MS-B86bl predicts that Pb substituting for In in Au3In3Sb (R-3) (1 in 12) has a density of states within about 0.4 eV of the Fermi energy of 0.363 states/eV per atom.
SevenNet-0 (machine-learned potential) gives a neutral Co-on-Ni antisite in RhCo2Ni (P4mm) (32-atom cell, from the pure elements) a formation enthalpy of -0.2 eV.
PBEsol+DMFT predicts that an aluminum substitutional on silicon in trigonal diiron silicide (P-3m1) (1 out of 12) has a largest persistent d-electron local moment in the paramagnet of 2.289 Bohr magnetons and a largest equal-time local magnetic moment of any d shell of 2.568 Bohr magnetons.
DFT-r2SCAN gives triclinic Ag₂HgSnS₂Se₂ (P1) a crystal density of 5.957 g/cm^3, a nearest-neighbor distance averaged over all atoms of 2.503 Å, a unit-cell edge length a of 7.307 Å, a unit-cell edge length b of 7.316 Å, a unit-cell parameter c of 8.344 Å and an average distance between Ag and its 4 nearest neighbours of 2.596 Å.
DFT-PBEsol predicts that Ta4W5Mo (P4/mmm) has a softest optical mode frequency at q = 0 (negative if unstable) of 48.49 cm⁻¹.
DFT-r2SCAN predicts that neutral antisite iron on the palladium sublattice in hexagonal FePd₃ (P6₃/mmc) (periodic cell with 24 atoms) has a density of states within about 0.4 eV of the Fermi energy of 0.632 states/eV per atom, a DOS spin polarization near EF of -49.88 %, a net μ_spin per cell of 28.7 Bohr magnetons and a largest local magnetic moment (spin contribution) of 3.571 Bohr magnetons.
DFT-r2SCAN predicts that the (110) facet of tetragonal Ti₂TaBi (P4/mmm) (9.8 Å thick) has a WF of 4.2 eV.
B3PW91 gives cubic SnSiC₄N₈ (P-43m) a calculated energy gap of 5.8 eV.
HSE06+D3(BJ) predicts that an ultrathin sheet of rhombohedral Na₂PtI₆ (R-3) (2L) has a calculated minimum direct band gap of 2.140 eV.
PET-MAD-S 1.6 (machine-learned potential) gives triclinic Hf₄NbMoC₅N (P1) a modulus of rigidity (Hill average) of 136.1 GPa, a Hill-averaged Young's modulus of 343.6 GPa, a maximum phonon frequency at Γ (simulation cell) of 693.8 cm⁻¹, a formation energy referenced to the Amm2 phases of Hf₄NbMoN₆ and Hf₄NbMoC₆ of -6.929 meV/atom, a VRH Poisson's ratio of 0.262 and an aggregate compressional wave velocity VP of 6.049 km/s.
DFT-PBEsol gives a neutral ruthenium vacancy (site 4 of 4) in tetragonal TaRu₂RhAl₂ (P4mm) (periodic cell with 48 atoms) a density of states within about 0.4 eV of the Fermi energy of 0.548 states/eV per atom.
DFT-PBEsol gives tetragonal Ti₂NbC₂N (I4mm) a density of states within about 0.4 eV of the Fermi energy of 0.333 states/eV per atom.
DFT-HSE06 predicts that rhombohedral Mg₅ZnS₅Se (R3) has an average volume per atom of 23 Å³/atom.
r²SCAN+rVV10 gives a scandium substitutional on titanium (next to 4 Co, 4 Mo and 6 Ti) in tetragonal Ti₄MoCo₃ (P4/mmm) (1 out of 16) a density of states within about 0.4 eV of the Fermi energy of 0.945 states/eV per atom.
r²SCAN+D3(BJ)-ATM gives the (100) facet of tetragonal GaAl₂BN₄ (I-4) (4.2 Å thick) a surface energy γ of 2.3 J/m2.
DFT-PBEsol predicts that a calcium substitutional on silver in tetragonal AgGa₃As₂Se₂ (P-4m2) (1 out of 4) has a calculated E_gap (HOMO-LUMO) of 0.000 eV.